First-principles data

Compound & Symmetry & Functional & B_0 [GPa] \\
\hline
YbCu₄Ag & F4̄3m, cubic & r2SCAN & 110 \\